Calculations on the gas-phase dissociation Ir(iPr-amd)(C2H4)⁻ → Ir(C2H4)⁻ + iPr-amd (iPr-amd: N,N'-diisopropylacetamidinato) with ωB97M-V//ωB97X-D3(BJ) (remark: not checked against measurements; a ground state's spin is unsure; spin-contaminated) yield a D(0 K) of 4.36 eV.
With ωB97M-V//ωB97X-D3(BJ), we obtain for the gas-phase dissociation Zr(OMe)4(SMe2)⁻ → Zr(OMe)4⁻ + Me2S (remark: not checked against measurements; more diffuse functions might bind the anion more; the ion is at best metastable) a D(0 K) of 0.25 eV.